DFT results

With r2SCAN meta-GGA, we obtain for r-TiAl2(0 0 1) (film thickness 12.1 Å) an average distance from each atom to its closest neighbor of 2.724 Å, a slab thickness between the outermost nuclei of 10.24 Å and a minimum interatomic distance of 2.686 Å.
Calculations on the (11-20) surface of KLaS2 [R-3m] (4.2 Å film) with HSE06 hybrid DFT yield an average distance from each atom to its closest neighbor of 2.795 Å, a slab thickness between the outermost nuclei of 2.135 Å and a minimum interatomic distance of 2.686 Å.